Simulation summary

Formula & Space group & Case & Method & Remark & Result & experiment \\
\hline
HfO2 & P42/nmc & +0.75% biaxial strain in the (001) plane & GW (G0W0 from LDA) & - & calculated smallest direct gap 6.466 eV & unstrained HfO2 (phase not stated): smallest direct gap = 5.9 eV \\
rhombohedral ScMnNi$_{4}$In$_{2}$ intermetallic & R$\bar{3}$m & biaxially strained by -1.5% in the (0001) plane & MACE-MPA-0 (machine-learned potential) & - & energy relative to the unstrained cell 5.279 meV/atom; mean in-plane stress, positive in tension -3.887 GPa & - \\
WMoSe4 & - & sheet, -2% biaxial strain in its plane & DFT (PBE) & - & electron affinity 3.68 eV & - \\
orthorhombic BeS$_{2}$ (beryllium sulfide) & Cccm & biaxially strained by +3% in the (001) plane & SCAN & - & mean electron mass 0.38 electron masses & - \\
orthorhombic Mo$_{2}$IrCu intermetallic & Pmm2 & under an applied pressure of 4 GPa & DFT (PBEsol) & - & lattice constant a 2.693 Å; lattice constant b 4.340 Å; lattice constant c 4.736 Å; density 13.43 g/cm³; mean distance to the nearest neighbour 2.667 Å; shortest distance from Ir to its first shell of neighbours 2.656 Å & - \\
orthorhombic ZrHfNbN$_{3}$ (zirconium hafnium niobium nitride) & Imm2 & - & rSCAN & doubtful: it includes the strain energy of another functional's geometry & energy of formation -1.72 eV per atom & - \\
monoclinic CoIr$_{2}$Ni$_{5}$Si$_{8}$ (cobalt iridium nickel silicide) & Pm & - & revTPSS & - & calculated band gap 0.00 eV & - \\
monoclinic ordered CdS$_{0.5}$Te$_{0.5}$ & Cm & biaxially strained by +3% in the (010) plane & PET-OMAD-S+D3(BJ) (machine-learned potential) & - & energy relative to the unstrained cell 12.23 meV/atom; mean in-plane stress, positive in tension 2.291 GPa & - \\
CuAu-ordered Ga$_{0.5}$Al$_{0.5}$N & P$\bar{4}$m2 & - & GW (G0W0 from PBE) & - & calculated band gap 4.07 eV & - \\
rhombohedral LiCuO$_{2}$ (lithium copper oxide) & R$\bar{3}$m & - & DFT (PBEsol) & not the ground state & energy of formation -1.08 eV per atom & - \\
tetragonal Sn$_{2}$Al$_{5}$ intermetallic & I4/mmm & - & SevenNet-l3i5 (machine-learned potential) & - & lowest optical phonon at the zone centre (negative if imaginary) -39.06 cm⁻¹ & - \\
trigonal WMoS$_{3}$Te & P3m1 & - & DFT (PBEsol) & doubtful: it includes the strain energy of another functional's geometry & energy of formation -0.68 eV per atom & - \\
rhombohedral ordered AlAs$_{0.5}$Sb$_{0.5}$ & R3m & - & SevenNet-0 (machine-learned potential) & - & energy relative to the P-4m2 order 7.846 meV/atom & - \\
rhombohedral In$_{6}$Te (indium telluride) & R$\bar{3}$m & - & DFT (PBEsol) & - & volume 35.3 Å³ per atom & - \\
trigonal Ge$_{2}$Si & P3m1 & - & GFN1-xTB (tight binding) & - & calculated smallest direct gap 0.304 eV & - \\
ordered Sb$_{2}$Se$_{1.5}$Te$_{1.5}$ & - & 2D form & HSE06@PBE & - & calculated smallest direct gap 0.885 eV & - \\